DFT results

Ba₂SrTi₃O₉ (space group Pmm2, no. 25), uniaxial strain ε = +2% along [010] by rigid-ion Morse (force field) (remark: doubtful) => energy relative to the unstrained cell 2.094 meV/atom, uniaxial stress, positive in tension 2.619 GPa
CdZn₄S₅ (space group R3m, no. 160), biaxial ε_∥ = +2.4%, (101̄0) plane by MACE-MPA-0 (machine-learned potential) => energy relative to the unstrained cell 8.548 meV/atom, mean in-plane stress, positive in tension 2.628 GPa
LaRu₃Si₂ (space group P6/mmm, no. 191), biaxial ε_∥ = +3%, (0001) plane by PET-MAD-S 1.6 (machine-learned potential) => energy relative to the unstrained cell 1.094 meV/atom, mean in-plane stress, positive in tension -1.581 GPa
In2GaAs2Sb (space group Cm), +1.6% biaxial strain in the (100) plane, other dimensions held by DFT-r2SCAN => energy relative to the unstrained cell 5.721 meV/atom, mean in-plane stress, positive in tension 1.975 GPa
La₂Pt₃Pd₃ (space group P4̄m2, no. 115), biaxial ε_∥ = +2%, (100) plane by DFT-PBEsol => energy relative to the unstrained cell 7.629 meV/atom, mean in-plane stress, positive in tension 3.207 GPa
SiGeC₁₄ (space group Imm2, no. 44), biaxial ε_∥ = +1.5%, (001) plane by GFN1-xTB (tight binding) => energy relative to the unstrained cell 7.272 meV/atom, mean in-plane stress, positive in tension 10.74 GPa
CrTiHfN3 (space group P3m1), +2% biaxial strain in the (0001) plane, other dimensions held by SevenNet-0 (machine-learned potential) => energy relative to the unstrained cell 17.12 meV/atom, mean in-plane stress, positive in tension 12.68 GPa
RbC8 (space group P6/mmm), -3% biaxial strain in the (0001) plane by DFT-PBE => energy relative to the unstrained cell 51.03 meV/atom, mean in-plane stress, positive in tension -19.56 GPa
Ag₅LiF₆ (space group P3̄m1, no. 164), biaxial ε_∥ = -2%, (0001) plane by PET-MAD-S 1.6 (machine-learned potential) => energy relative to the unstrained cell 2.106 meV/atom, mean in-plane stress, positive in tension -1.361 GPa
CdZnO₂ (space group P3m1, no. 156), -1.5% biaxial strain parallel to (0001), zero out-of-plane strain by DFT-r2SCAN => energy relative to the unstrained cell 5.078 meV/atom, mean in-plane stress, positive in tension -3.824 GPa
TaNb₅N₆ (space group P6̄2m, no. 189), +1.6% biaxial strain parallel to (0001), zero out-of-plane strain by CHGNet 0.3.0 (machine-learned potential) => energy relative to the unstrained cell 7.809 meV/atom, mean in-plane stress, positive in tension 6.556 GPa
WGeSi (space group Cmmm, no. 65), biaxial ε_∥ = -2.4%, (001) plane by SevenNet-l3i5 (machine-learned potential) => energy relative to the unstrained cell 25.88 meV/atom, mean in-plane stress, positive in tension -12.69 GPa
HfTiSi2C4 (space group P3m1), +1.5% biaxial strain in the (0001) plane by PET-OMAD-S (machine-learned potential) => energy relative to the unstrained cell 5.891 meV/atom, mean in-plane stress, positive in tension 4.891 GPa
Zn2CdO3 (space group Cmc21), +1% biaxial strain in the (001) plane by PET-OMat-S+D3(BJ) (machine-learned potential) => energy relative to the unstrained cell 1.298 meV/atom, mean in-plane stress, positive in tension 1.561 GPa
GdYGe₂ (space group Amm2, no. 38), biaxial ε_∥ = +0.5%, (100) plane by PET-OMat-S (machine-learned potential) => energy relative to the unstrained cell 0.516 meV/atom, mean in-plane stress, positive in tension 0.696 GPa
molybdenum disulfide, ultrathin sheet, +2% uniaxial strain along the shortest lattice vector by DFT-PBE => energy relative to the unstrained cell 4.242 meV/atom, uniaxial stress, positive in tension 2.275 N/m
CdZnSeTe (space group Pmm2), +2% biaxial strain in the (001) plane, other dimensions held by PET-MAD-S 1.6 (machine-learned potential) => energy relative to the unstrained cell 6.775 meV/atom, mean in-plane stress, positive in tension 1.826 GPa
Zr₂CN (space group P4/mmm, no. 123), uniaxial strain ε = +3% along [001] by MACE-MPA-0 (machine-learned potential) => energy relative to the unstrained cell 15.26 meV/atom, uniaxial stress, positive in tension 12.36 GPa
Ge₁₁Si (space group Cm, no. 8), biaxial ε_∥ = -1%, (010) plane by Tersoff (force field) => energy relative to the unstrained cell 2.511 meV/atom, mean in-plane stress, positive in tension -1.845 GPa
α-sodium cobalt oxide, uniaxial strain ε = +3% along [11̄00] by DFT-PBEsol => energy relative to the unstrained cell 6.925 meV/atom, uniaxial stress, positive in tension 8.186 GPa
Al2Ga2P2AsSb (space group Cm), -1% biaxial strain in the (100) plane by GFN1-xTB (tight binding) => energy relative to the unstrained cell 2.065 meV/atom, mean in-plane stress, positive in tension -1.455 GPa
BaPbTiSnO₆ (space group F4̄3m, no. 216), uniaxial strain ε = +1.2% along [001] by DFT-PBE => energy relative to the unstrained cell 1.130 meV/atom, uniaxial stress, positive in tension 2.281 GPa
HfTiNbN₃ (space group I4mm, no. 107), biaxial ε_∥ = +3%, (110) plane by DFT-PBEsol (remark: doubtful) => energy relative to the unstrained cell 34.73 meV/atom
In₃GaN₄ (space group Pm, no. 6), biaxial ε_∥ = -1.5%, (001) plane by CHGNet 0.3.0+D3(BJ) (machine-learned potential) => energy relative to the unstrained cell 2.931 meV/atom, mean in-plane stress, positive in tension -1.986 GPa